Simulation summary

Ti2AlN [P63/mmc], Sc migration by the vacancy mechanism, on Al's site, paired with a vacancy of Al by r2SCAN → magnetic moment of Sc at the transition state 0 Bohr magnetons, relaxation volume ΔV_rel at the transition state 8.7 Å^3, shortest Sc-Ti interatomic distance at the saddle point 2.80 Å, shortest Sc-Al interatomic distance at the saddle point 2.94 Å